Computed values

a-InGaZnO4 (cooling rate 270 K/ps), Zn atom (bonded to 4 O; 3.77 Å from the defect) at interstitial H (charge -1; as a hydroxyl; nearest metals Ga at 2.4 Å, In at 2.6 Å, In at 2.6 Å, Zn at 3.0 Å and Ga at 3.2 Å) by r²SCAN (remark: such values missed their lab check; a learned potential made the glass; it may ionize in a larger cell; metals trap two of the electrons, and in HSE06 such forms are almost never as stable as charge +1; includes a lasting rearrangement of the glass) → electric quadrupole interaction constant C_Q(⁶⁷Zn) 18.3 MHz, quadrupolar asymmetry parameter ηQ 0.47